Calculated properties

When a Ga atom (bonded to 5 O at 1.83 to 2.11 Å) in a-InGaZnO4 (melt-quench model no. 6, without defects) is calculated with r²SCAN (remark: such values missed their lab check; a learned potential made the glass), the ⁷¹Ga quadrupolar coupling constant C_Q is -25.4 MHz and the asymmetry parameter of the nuclear quadrupole interaction is 0.18.